Calculated properties

Compound & Symmetry & System & Method & Ionization potential (IP) [eV] \\
\hline
Ga$_{2}$MgGeN$_{4}$(1 0 0) & I$\bar{4}$2m, tetragonal & 6.9 Å thick film & r2SCAN & 5.98 \\
ZrO$_{2}$(0 1 0) & C2/m, monoclinic & 10.4 Å thick film & LDA & 6.03 \\